PdAg<sub>4</sub>Au<sub>3</sub> (C2/m, No. 12)
functional: r²SCAN
atomic volume: 17.0 Å³/atom

CoRhIr<sub>2</sub> (C2/m, No. 12)
functional: r²SCAN
atomic volume: 13.4 Å³/atom